RuNiSi₄ (P4/mmm, No. 123) / MACE-MPA-0 (machine-learned potential) (remark: doubtful: it relaxed to a cell whose proportions differ from the given one's by over 8%) / shear modulus (Hill average): 27.01 GPa / Young's modulus (Hill average): 76.89 GPa / elastic constant C11: 226.7 GPa / elastic constant C12: 122.0 GPa / elastic constant C13: 151.0 GPa / elastic constant C33: 207.1 GPa